crystal  space group  system  functional  remark  result
inward diffusion of Si at the Al-terminated gamma-TiAl(110) surface  -  indices of the four-atom cell, 1.5 Si atoms/nm², from its most stable site on the surface to that up to 2.15 Å deep  BEEF-vdW + harmonic transition-state theory on rescaled rev-vdW-DF2 geometries and vibrations  not checked against measurements; metastable, as a structure with a displaced host atom lies lower; a whole plane shifted sideways, so it may depend on the slab's size; a lower route may have been missed; rough, as the saddle is mainly a motion of other atoms; the saddle leads to a state with a displaced host atom  log10 of the rate constant in s⁻¹ (200 °C) -9.0; log10 of the rate constant in s⁻¹ (300 °C) -5.4; log10 of the rate constant in s⁻¹ (400 °C) -2.8
zinc-blende GaP  F-43m  interstitial Mn, in the lowest form on its migration path  DFT (r2SCAN)  not checked against measurements  isotropic principal value of the elastic dipole (positive if it expands the crystal) (charge +2, Fermi level at the valence band top) 8.9 eV
P-substituted ZnO (P63mc, Zn-site dopant fraction 6.25%, dopant concentration 2.6×10²¹ cm⁻³)  -  supercell with periodic neutral dopants, lattice constants from r2SCAN for the undoped host, m site, no spin-orbit  LAK on r2SCAN geometries  not checked against measurements  Fermi level above the conduction band edge (undoped host with as many electrons in jellium) 1.746 eV
aqueous cleavage of the Si-C bond of SiF3-C≡CH (a cluster model of a low-k film, as made or after a plasma) by water  -  +3 explicit H2O, pure H2O, associative  ωB97M-V/SMD//B3LYP-D4  this method missed its lab check  Gibbs energy of the reactant complex relative to the separated reactants (25 °C) 21.3 kJ/mol; Gibbs energy of the first intermediate relative to the separated reactants (adduct, 25 °C) 4.2 kJ/mol; Gibbs energy of the second intermediate relative to the separated reactants (adduct, 25 °C) -0.7 kJ/mol; Gibbs energy of the third transition state relative to the separated reactants (Si-C breaks and 2 H transfers, 25 °C) 77.4 kJ/mol; Gibbs energy of the product complex relative to the separated reactants (25 °C) -53.8 kJ/mol
surface reaction AlH₃Cl* + ZrCl₃* → ZrHCl₃* + AlH₂Cl* on an Al-terminated (110) slab of D0_23 ZrAl₃  -  -  rev-vdW-DF2  this method puts whole depositions too far uphill  reaction energy (each species adsorbed separately) -0.83 eV
Rh  Fm-3m  solute Co on the (111) surface, unreconstructed, with the B step (close-packed, with a triangular microfacet), on the vicinal (332) surface with terraces 12.3 Å wide, one Co per 8.0 Å of step, with Co in place of a step-edge Rh atom  LDA on rescaled PBEsol geometries  -  magnetic moment of Co 1.6 μB
reactant complex for oxidative addition of PH₃ to Ir(acac)(CO) in the gas phase, giving IrH(acac)(PH₂)(CO)  -  singlet; acac: acetylacetonate  ωB97X-D3(BJ)  -  entropy at 298 K and 1 bar relative to the separated reactants -157.3 J/(mol K); total Hirshfeld charge on the first reactant's atoms -0.22 e
In-Ga-Zn oxide (amorphous, 2:1:1 metal atomic ratio)  -  O atom (neighbours Zn at 1.98 Å (which has 4 O), In at 2.11 Å (6 O), In at 2.18 Å (6 O), In at 2.19 Å (5 O); 2.28 Å from the defect) at an O vacancy (charge +2; the missing O was bonded to 3 In and 1 Zn; nearest metals In at 2.2 Å, In at 2.4 Å, In at 2.4 Å, Zn at 2.9 Å and Ga at 3.5 Å)  LAK ΔSCF on r2SCAN geometries  not checked against measurements; a learned potential made the glass; includes a lasting rearrangement of the glass; without the cell's charged background, about 0.2 eV higher per unit of positive charge  core-level O 1s binding-energy shift (relative to its element's mean in the defect-free film) 0.15 eV
amorphous In-Ga oxide (In:Ga = 1:2)  -  Ga atom (bonded to 5 O at 1.86 to 2.09 Å), defect-free, quenched sample 4  HSE06 on r2SCAN geometries  such values missed their lab check; a learned potential made the glass  quadrupole coupling C_Q of ⁷¹Ga 15.2 MHz
silicon (Si)  Fd-3m  Ti interstitial at the perfect 60° dislocation, Burgers vector 1/2⟨110⟩, line along ⟨110⟩, glide plane (111), core structure: glide set, with a 5/7 ring and its core atoms paired along the line, one defect per 15.4 Å of line  HSE06 on r2SCAN geometries  the same calculation in r2SCAN missed its lab check  binding energy to the dislocation (positive if they attract, Fermi level 0.23 eV above the valence band) 0.30 eV; binding energy to the dislocation (positive if they attract, Fermi level 0.73 eV above the valence band) 0.29 eV
aqueous etch step in which HF breaks the Si-O bond of the Ga-silicate cluster SiF₃-OGa(OH)₂(H₂O)  -  1 M etchant, 3 more waters treated explicitly, associative channel  ωB97M-V/C-PCM//B3LYP-D4  this method missed its lab check; in ωB97M-V/SMD it lies below a neighboring minimum, so is no barrier from that side; includes the metal's uptake of water; the metal may hold too few waters; forms with a further bridge, which can be much lower, were left out  Gibbs energy of the fourth transition state relative to the separated reactants (H transfer, 25 °C) -30.6 kJ/mol
freestanding (211)-oriented antipolar Pbca Hf₀.₅Zr₀.₅O₂ thin film with a thickness of 5 cation layers  -  hkl for a 10.0 × 5.2 × 5.1 Å cell, Hf/Zr planes alternating, 4 × (O → 2 F) per face per 90 Å²  one-shot HSE06 on r2SCAN+rVV10 orbitals and geometries  not checked against measurements; the k-mesh can miss a band edge  electron affinity (from the bulk band edge, face with the higher vacuum level) 3.39 eV; electron affinity (from the bulk band edge, face with the lower vacuum level) 3.33 eV
bilayer of α-In2Se3-type Ga2S3 (fourfold side down) on α-In2Se3-type Ga2S3 (fourfold side up) sliding from AcBbA BaAcB to AcBbA CbBaC stacking  -  site order: bottom to top, uppercase = anion  rev-vdW-DF2  not checked against measurements  peak interlayer shear stress (out of AcBbA CbBaC stacking) 327 MPa
diffusion of the pair of substitutional Ru and a vacancy on Ti sites along the (011) twin boundary in C54 TiSi2  -  a, b, c in order of increasing length  DFT (PBEsol)  not checked against measurements  migration barrier (along [01-1]) 4.21 eV
GaAl3P4  P-43m  Li on Ga's site, an ordered alloy  hybrid DFT (HSE06)  a charge may not be stable  transition level above valence band (+4/0) 0.16 eV; transition level below conduction band (+4/0) 2.15 eV
reaction [NbO(OH)₃(H₂O)₂] + Br⁻ + H⁺ ⇌ [NbOBr(OH)₂(H₂O)₂] + H₂O in aqueous solution  -  -  ωB97M-V/SMD//B3LYP-D4 with 12 explicit outer waters  not checked against measurements, and ωB97M-V/SMD's mean absolute error on binding constants is 2.5 log units  log10 of the equilibrium constant at 25 °C -0.7; standard Gibbs energy of reaction at 25 °C 3.7 kJ/mol
gaseous MnCp(CO)2(CNMe)⁻  -  doublet, anion of: dicarbonyl(cyclopentadienyl)(methyl isocyanide)manganese  ωB97X-D3(BJ)  the ion is at best metastable  Hirshfeld charge on the Mn atom -0.01 e; Hirshfeld charge on the cyclopentadienyl ligand -0.24 e; Hirshfeld charge on each carbonyl ligand -0.19 e; Hirshfeld charge on the methyl isocyanide ligand -0.37 e; Hirshfeld spin population on the Mn atom 0.39; Hirshfeld spin population on the cyclopentadienyl ligand 0.06
a-In-Ga-O (cation ratio In:Ga = 3:1)  -  O atom (bonded to 2 In and 1 Ga; 2.95 Å from the defect) at an O vacancy holding one H (charge -1; as H on metal; the missing O was bonded to 3 In and 1 Ga; nearest metals In at 2.1 Å, In at 2.2 Å, Ga at 2.5 Å, In at 2.7 Å and In at 3.6 Å)  DFT (r2SCAN)  such values missed their lab check; a learned potential made the glass; it may ionize in a larger cell; metals trap two of the electrons, and in HSE06 such forms are almost never as stable as charge +1  quadrupole coupling C_Q of ¹⁷O 5.06 MHz; field-gradient asymmetry η 0.27
alpha-alumina  R-3c  interstitial W atom, μ_tot(q = 0) = 0 μB, μ_tot(q = -1) = 1 μB  hybrid DFT (HSE06)  a lower electronic state was found; one charge is never the lowest (negative U); from an extrapolated curve; such values missed their lab check  relaxation energy (charge -1, from the geometry of charge 0) 2.71 eV
4H-silicon carbide  -  complex formed by antisite C on the Si sublattice and antisite C on the Si sublattice, 4H polytype, charge +1, spin 1/2, on the quasi-cubic site of Si and the quasi-cubic site of Si, about C1 symmetry, nucleus: Si with 4 C at 1.88 to 1.92 Å, 4.29 Å from the atom with the most spin  r2SCAN on HSE06 geometries  the isotropic part lacks core polarization  isotropic ²⁹Si hyperfine coupling a -21.0 MHz; axial ²⁹Si hyperfine coupling b (A∥ = a + 2b) -2.83 MHz
tetragonal SrTiO₃(001) with a TiO₂ top layer, originally bare, after O-to-Br substitution of 5.0 O per nm² at 2 Br per replaced O  -  1.21 nm² surface cell  r2SCAN+rVV10  a rebuilt layer, which a real surface needn't reach  mean Bader charge before the modification (surface Ti bonded to 1 Br of the added atoms) 2.31 e; mean Bader charge after the modification (surface Ti bonded to 1 Br of the added atoms) 2.30 e; mean length of the intact back bonds to O before the modification (surface Ti bonded to 1 Br of the added atoms) 1.940 Å; mean length of the intact back bonds to O after the modification (surface Ti bonded to 1 Br of the added atoms) 1.934 Å
reaction 11/4 Hf(N(CH3)2)4(g) + 1/2 Si2Cl6(g) → Hf2Si(s) + 3/4 HfCl4(g) + 11 CH3NCH2(g) + 11/2 H2(g)  -  -  rev-vdW-DF2  this method missed its lab check, putting depositions too far uphill  electronic reaction energy 14.21 eV; reaction free energy with each gas at 1 bar (200 °C) 2.96 eV; reaction free energy with each gas at 1 bar (300 °C) 1.00 eV; reaction free energy with each gas at 1 bar (400 °C) -0.96 eV
a-In-Ga-O (cation ratio In:Ga = 1:1)  -  O atom (neighbours Ga at 1.90 Å (which has 3 O), In at 2.10 Å (6 O), In at 2.17 Å (6 O); 2.13 Å from the defect) at an O vacancy (charge 0; the missing O was bonded to 1 In and 2 Ga; nearest metals Ga at 1.5 Å, Ga at 1.7 Å, In at 2.3 Å, In at 3.5 Å and In at 3.6 Å), convolved with a 1 eV broadening function, energies calibrated on the observed peak of ZnO  r2SCAN with half a core hole  not checked against measurements; a learned potential made the glass  peak cross-section of the O K-edge absorption (1st of 4 peaks) 0.88 Mb; peak cross-section of the O K-edge absorption (2nd of 4 peaks) 0.81 Mb; peak cross-section of the O K-edge absorption (3rd of 4 peaks) 0.98 Mb; peak cross-section of the O K-edge absorption (4th of 4 peaks) 0.39 Mb
an extra Li atom in amorphous GeS2  -  charge 0, mean over cells  PBEsol on r2SCAN geometries  not checked against measurements; a learned potential made the glass; charge or spin leaves the guest in some cells; the guest binds to a flaw of the glass in some cells; the glass settles at the lowest site, which raises the barrier  barrier to migrate 10 Å from its lowest site 0.58 eV